{"compound": "non-crystalline In–Ga–Zn oxide with [In]:[Ga]:[Zn] = 4:2:3", "system": "O atom (bonded to 2 In, 1 Ga and 1 Zn; 3.97 Å from the defect) at interstitial H (charge -1; as a hydroxyl; nearest metals Zn at 2.7 Å, Ga at 2.7 Å, Zn at 2.7 Å, In at 2.8 Å and In at 3.0 Å)", "method": "r2SCAN", "remark": "not checked against measurements; a learned potential made the glass; metals trap two of the electrons, and in HSE06 such forms are almost never as stable as charge +1; includes a lasting rearrangement of the glass; without the cell's charged background, about 0.2 eV higher per unit of positive charge; with the core hole its sign may differ", "initial-state oxygen 1s core-electron binding energy minus its mean value in the film without defects [eV]": 0.49, "initial-state chemical shift of the O 1s XPS binding energy from the same atom's defect-free value [eV]": -0.02}
{"compound": "melt-quenched amorphous InGaZnO4 (quench rate 270 K/ps)", "system": "O atom (bonded to 1 Ga and 3 Zn; 2.98 Å from the defect) at interstitial H (charge -1; as H on metal; nearest metals Zn at 1.7 Å, In at 1.8 Å, Zn at 2.9 Å, Ga at 3.2 Å and In at 3.4 Å)", "method": "r2SCAN", "remark": "not checked against measurements; a learned potential made the glass; usually not the lowest form at this charge; includes a lasting rearrangement of the glass; without the cell's charged background, about 0.2 eV higher per unit of positive charge; with the core hole its sign may differ", "initial-state oxygen 1s core-electron binding energy minus its mean value in the film without defects [eV]": 0.51, "initial-state chemical shift of the O 1s XPS binding energy from the same atom's defect-free value [eV]": 0.28}
{"compound": "non-crystalline In–Ga–Zn oxide with [In]:[Ga]:[Zn] = 2:1:1", "system": "O atom (bonded to 2 In and 1 Ga; 2.49 Å from the defect) at interstitial H (charge -1; as H on metal; nearest metals Zn at 1.7 Å, Zn at 1.8 Å, In at 2.1 Å, In at 3.1 Å and In at 3.3 Å)", "method": "r2SCAN", "remark": "not checked against measurements; a learned potential made the glass; usually not the lowest form at this charge; without the cell's charged background, about 0.2 eV higher per unit of positive charge; with the core hole its sign may differ", "initial-state oxygen 1s core-electron binding energy minus its mean value in the film without defects [eV]": -0.71, "initial-state chemical shift of the O 1s XPS binding energy from the same atom's defect-free value [eV]": -0.08}
{"compound": "amorphous In2O3", "system": "O atom (bonded to 3 In; 3.63 Å from the defect) at interstitial H (charge +1; as a hydroxyl; nearest metals In at 2.6 Å, In at 2.6 Å, In at 2.6 Å, In at 3.1 Å and In at 3.5 Å)", "method": "r2SCAN", "remark": "not checked against measurements; a learned potential made the glass; without the cell's charged background, about 0.2 eV higher per unit of positive charge; with the core hole its sign may differ", "initial-state oxygen 1s core-electron binding energy minus its mean value in the film without defects [eV]": -0.54, "initial-state chemical shift of the O 1s XPS binding energy from the same atom's defect-free value [eV]": -0.09}